Calculated properties

reactant complex of the gas-phase protolysis Cu(acac)2 + CH3OH → Cu(CH3O)(acac) + Hacac, doublet; Hacac: acetylacetone (enol), acac: acetylacetonate / PBE0-D3(BJ)//ωB97X-D3(BJ) (remark: not checked against measurements) / 298 K enthalpy referenced to the isolated reactants -26.7 kJ/mol
pre-reactive complex in the gas-phase reaction of WCl5 with HOSiH2OSiH2OH to give W(OSiH2OSiH2OH)Cl4 and HCl, doublet; path: proton relay through the neighboring OH; second reactant: a molecular model of a pair of neighbouring silanols; surface modeled: silica / ωB97M-V//ωB97X-D3(BJ) (remark: not checked against measurements; strong spin-orbit coupling is left out) / 298 K enthalpy referenced to the isolated reactants -85.9 kJ/mol
product complex of the vapor-phase ligand redistribution WF6 + Al(CH3)2Cl → WClF5 + Al(CH3)2F, S = 0 / PW6B95-D3(BJ)//ωB97X-D3(BJ) (remark: not checked against measurements) / 298 K enthalpy referenced to the isolated reactants -45.8 kJ/mol
intermediate structure along the reaction coordinate for gas-phase BH3 addition to MoOF4 yielding MoH(BH2O)F4, S = 0, new bonds formed and old bonds not yet broken / PW6B95-D3(BJ)//ωB97X-D3(BJ) (remark: not checked against measurements) / 298 K enthalpy referenced to the isolated reactants -28.7 kJ/mol
reactant complex of the gas-phase abstraction Ir(EtCp)(cod) + CH3 → Ir(cyclo[C(CHCH3)CHCHCHCH])(cod) + CH4, doublet; cod: 1,5-cyclooctadiene / PBE0-D3(BJ)//ωB97X-D3(BJ) (remark: not checked against measurements) / 298 K enthalpy referenced to the isolated reactants -4.3 kJ/mol
pre-reactive complex for the protonolysis reaction AlCl3 + N2H4 → Al(NH2NH)Cl2 + HCl in the gas phase, S = 0 / PW6B95-D3(BJ)//ωB97X-D3(BJ) (remark: not checked against measurements) / 298 K enthalpy referenced to the isolated reactants -160.9 kJ/mol
oxidative-addition intermediate for Pt(CH3)2(g) + Si2H6(g) → Pt(SiH3)2(CH3)2(g), S = 0, new bonds formed and old bonds not yet broken / r2SCAN-D4//ωB97X-D3(BJ) (remark: not checked against measurements) / 298 K enthalpy referenced to the isolated reactants -152.3 kJ/mol
reactant complex of the gas-phase reaction Si(CH3)3(NHSi(CH3)3) + Si(NH2)4 → Si(CH3)3(NHSi(NH2)3) + Si(CH3)3(NH2), singlet; second reactant: a molecular model of an amino group; surface modeled: silicon nitride / r2SCAN-D4//ωB97X-D3(BJ) (remark: not checked against measurements) / 298 K enthalpy referenced to the isolated reactants -28.0 kJ/mol